[PET-MAD-S 1.6+D3(BJ) (machine-learned potential)] Li5NCl2 (R-3m, no. 166), at 12 GPa: volume = 11 Å³/atom
[rVV10] zirconium tin sulfide (ZrSnS4) (P-3m1, no. 164): volume = 23 Å³/atom
[GGA-PBEsol] rock-salt MgSe (Fm-3m), +1.2% biaxial strain in the (111) plane: volume = 21 Å³/atom
[PET-MAD-S 1.6 (machine-learned potential)] ordered Sc0.5Ga0.5N (Pmmn, no. 59): volume = 10 Å³/atom
[GGA-PBEsol] ordered Rb0.5Li0.5Au (P4/mmm, no. 123): volume = 22 Å³/atom
[GFN1-xTB (tight binding)] Sn3Si5 (C2/c): volume = 26 Å³/atom
[SevenNet-l3i5 (machine-learned potential)] Pt2Pd4GeSi2 (Amm2), +0.8% uniaxial strain along [001]: volume = 15 Å³/atom
[PET-OMat-S (machine-learned potential)] strontium vanadium niobium oxide (Sr2VNbO6) (P4/mmm, no. 123): volume = 13 Å³/atom